First-principles data

* tetragonal WPt14Pd (space group P4/mmm, #123), Vac(Pt)[0] defect (site 4 of 5), 32-atom supercell, referenced to the pure elements: r2SCAN+SOC formation energy E_f 1.0 eV
* rhombohedral RuNi3Si4 (space group R3, #146): vdW-DF2 density of states N(E) averaged over approximately EF ± 0.4 eV 0.309 states/eV per atom
* (100)-oriented orthorhombic In2Al3Sb5 surface (space group Imm2, #44), thickness t = 8.9 Å: r2SCAN+rVV10 calculated bandgap 1.1 eV
* orthorhombic LuPtSi (space group Fdd2, #43): r2SCAN mean atomic volume 19 Å3/atom
* tetragonal Pt3Ag2 (space group I4/mmm, #139): HISS density of states N(E) averaged over approximately EF ± 0.2 eV 0.701 states/eV per atom
* (101)-oriented tetragonal Co2ZnAl3 surface (space group P4/mmm, #123), thickness t = 10.9 Å: HSE06 (remark: doubtful) E_vac − EF 4.1 eV
* rhombohedral YNiAl4Ge2 (space group R-3m, #166): SevenNet-0 (machine-learned potential) mean atomic volume 19 Å3/atom
* MgTi2Mo (space group P4/mmm), (110) surface, 11.4 Å film: optPBE-vdW density of states N(E) averaged over approximately EF ± 0.2 eV 1.289 states/eV per atom
* (001)-oriented monoclinic Au3Cu2 surface (space group C2/m, #12), thickness t = 8.9 Å: HSE03+SOC (remark: doubtful: it includes the strain energy of another functional's geometry) γ_surf 1.1 J/m2 [expt.: Cu0.4Au0.6 (alloy): mean surface energy = 0.91 J/m² (1123 K)]
* purple plague (gold dialuminide) (space group Fm-3m, #225), Na(Al) defect, 1 in every 32 substituted: PBEsol (remark: doubtful) density of states N(E) averaged over approximately EF ± 0.4 eV 0.347 states/eV per atom
* monoclinic Y5SbSe4 (space group C2/m, #12), Cl(Se) defect (site 2 of 2), 1 in every 20 substituted: PBEsol (remark: doubtful) ΔE_sub 1.1 eV
* orthorhombic YZrZn (space group Cmcm, #63), Hf(Zr) defect, 1 in every 12 substituted: AM05 density of states N(E) averaged over approximately EF ± 0.4 eV 0.870 states/eV per atom
* (110)-oriented tetragonal Pd5Au4Bi surface (space group P4/mmm, #123), thickness t = 9.5 Å: WC (remark: doubtful) E_vac − EF 5.0 eV
* rhombohedral NaLiTiTeO6 (space group R3, #146): MACE-MPA-0 (machine-learned potential) mean atomic volume 13 Å3/atom
* scheelite-type scandium orthovanadate, Bi(Sc) defect, 1 in every 8 substituted: PBEsol ΔE_sub 5.9 eV
* (100)-oriented tetragonal CaNi2SiAs surface (space group I4mm, #107), thickness t = 4.0 Å: HSE06 (remark: doubtful: it includes the strain energy of another functional's geometry) γ_surf 1.1 J/m2
* (010)-oriented monoclinic Sr2FeTaO6 surface (space group P2_1/c, #14), thickness t = 11.2 Å: HSE06 (remark: not the ground state) highest spin moment of any atom 4.127 μ_B
* (100)-oriented tetragonal LaAuAgGe2 surface (space group I-4m2, #119), thickness t = 8.7 Å: r2SCAN E_vac − EF 3.7 eV
* monoclinic Ca3Ir2Ge4 (space group C2/m, #12), Mn(Ir) defect, 1 in every 8 substituted: PBEsol+DMFT largest screened d-shell local moment in the paramagnetic phase 2.196 μ_B, largest instantaneous d-electron local moment 2.775 μ_B
* (110)-oriented orthorhombic Au4Ag3 surface (space group Immm, #71), thickness t = 11.7 Å: r2SCAN E_vac − EF 4.8 eV
* rhombohedral Cu3VS3Te (space group R3m, #160), Bi(Te) defect, 1 in every 4 substituted: r2SCAN unit cell dimension a 7.945 Å, unit cell dimension c 9.165 Å, avg. dopant–NN distance (4 neighbors) 2.673 Å, relative change in volume per atom 0.224 %
* orthorhombic Sr2PtCu3Ge4 (space group C222, #21), Al(Ge) defect (site 3 of 3), 1 in every 12 substituted: r2SCAN density of states N(E) averaged over approximately EF ± 0.4 eV 0.404 states/eV per atom
* monoclinic Zr2S3 (space group C2/m, #12), Vac(Zr)[0] defect (site 3 of 3), calculated in a cell of 30 atoms: AM05 density of states N(E) averaged over approximately EF ± 0.4 eV 0.347 states/eV per atom
* (100)-oriented tetragonal TiRhPtZn surface (space group I-4m2, #119), thickness t = 6.0 Å: PBEsol E_vac − EF 4.6 eV
* (110)-oriented cubic Cs2TlMnCl6 surface (space group Fm-3m, #225), thickness t = 11.2 Å: r2SCAN density of states N(E) averaged over approximately EF ± 0.2 eV 0.157 states/eV per atom, degree of spin polarisation around EF 100 %, highest spin moment of any atom 4.364 μ_B
* monoclinic Cd3Zn5S5Se3 (space group Cm, #8), P(Se) defect (next to 2 Cd and 2 Zn), 1 in every 6 substituted: r2SCAN calculated largest spacing between adjacent energy levels near the Fermi level 1.419 eV, calculated E_gap (HOMO-LUMO) 0.000 eV
* tetragonal EuOBr (europium(III) oxybromide) (space group P4/nmm, #129): HSE06 (remark: doubtful) calculated bandgap 2.4 eV
* orthorhombic Hf3NbC4 (space group Cmmm, #65), C(i)[0] defect, 32-atom supercell, referenced to the pure elements: PBEsol formation energy E_f 4.1 eV
* hexagonal TaNiSi (space group P-62m, #189): BEEF-vdW (remark: doubtful: it includes the strain energy of another functional's geometry) formation energy per atom -0.6 eV atom⁻¹
* VCoGe (space group F-43m), neutral V-on-Co antisite, 24-atom cell, from the pure elements: SevenNet-l3i5 (machine-learned potential) formation energy E_f 1.6 eV
* tetragonal Sn4PSe3 (space group I4/mmm, #139): PBEsol bulk elastic modulus 61 GPa
* orthorhombic Co2Ge (dicobalt germanide) (space group Pnma, #62), (100)-oriented surface, thickness t = 4.9 Å: HSE06 calculated bandgap 0.0 eV [expt.: bulk Co2Ge (hexagonal, P63/mmc): band gap = 0 eV (metallic, no gap)]